With HSE06 hybrid DFT, we obtain for amorphous gallium zinc oxide (Ga:Zn = 5:1 in atomic ratio) with interstitial chlorine (at a site where it rests at charge -1 as a chloride ion, with Cl bonded to Ga at 2.38 Å, Ga at 2.44 Å, Zn at 2.82 Å, Fermi level at the conduction band minimum, against ½Cl2) (remark: a learned potential made the glass; not checked against measurements; one site in one model) a charged-state formation energy (q = -1) of -1.33 eV.